AcCsMgS3 (space group No. 11); r2SCAN+rVV10; Bader volume averaged over Cs sites 39.2 Å³; Bader volume averaged over Mg sites 6.2 Å³; Bader volume averaged over Ac sites 25.5 Å³; Bader volume averaged over S sites 39.3 Å³